Ni3Ti-type ZrPt₃, tantalum-on-zirconium substitution (site 2 of 2), 1 in 8; WC (remark: doubtful: it includes the strain energy of another functional's geometry); substitution energy: 1.77 eV
Ga₂Al₃N₅ in Imm2, no. 44, tin-on-aluminum substitution (site 2 of 2), 1 in 15; r²SCAN+rVV10; substitution energy: 5.64 eV
Li2BaCaP2 in P-3m1, Sr substituting for Ba, 1 in 4; DFT (PBEsol); substitution energy: -0.03 eV
NbRu₂Pt in P4/mmm, no. 123, molybdenum-on-niobium substitution, 1 in 8; r2SCAN meta-GGA; substitution energy: 1.01 eV
NbS₃-I, molybdenum-on-niobium substitution (site 1 of 2), 1 in 8; PET-MAD-S 1.6+D3(BJ) (machine-learned potential); substitution energy: 1.85 eV
perovskite Ti₃AlC, gallium-on-titanium substitution, 1 in 24; r2SCAN meta-GGA; substitution energy: 2.02 eV
Ta₄NbCN₄ in P3m1, no. 156, antimony-on-niobium substitution, 1 in 4; DFT-LDA (remark: doubtful: it includes the strain energy of another functional's geometry); substitution energy: 5.02 eV
ramsdellite TiO2 in Pnma, P substituting for O (site 1 of 2), 1 in 16; r2SCAN meta-GGA; substitution energy: 6.88 eV
HfGeS in P4/nmm, no. 129, aluminum-on-germanium substitution, 1 in 8; r2SCAN meta-GGA; substitution energy: -0.13 eV
CsLiFeS₂ in Cmme, no. 67, arsenic-on-sulfur substitution, 1 in 12; HSE06 hybrid DFT (remark: doubtful: the cells may be in different spin or electronic states, so their differences needn't come from the stated change); substitution energy: 1.69 eV
Cu3AsS4 in P-43m, W substituting for Cu, 1 in 12; HSE06 hybrid DFT (remark: doubtful: it includes the strain energy of another functional's geometry); substitution energy: 0.81 eV
Sn₇ZnO₈ in Amm2, no. 38, copper-on-tin substitution (site 2 of 5), 1 in 14; r²SCAN+rVV10; substitution energy: 1.87 eV
KSrNb₂O₆ in Cmmm, no. 65, sulfur-on-oxygen substitution (site 2 of 2), 1 in 18; DFT (PBEsol); substitution energy: 4.16 eV
La₃Co₂Ge₄ in C2/m, no. 12, arsenic-on-germanium substitution (3-fold site), 1 in 12; PET-OMat-S (machine-learned potential); substitution energy: -0.63 eV
CaNi₂SiAs in I4mm, no. 107, phosphorus-on-arsenic substitution, 1 in 5; HSE06 hybrid DFT; substitution energy: -0.42 eV
TiPd₂ in I4/mmm, no. 139, hafnium-on-titanium substitution, 1 in 9; DFT-LDA (remark: doubtful: it includes the strain energy of another functional's geometry); substitution energy: -0.47 eV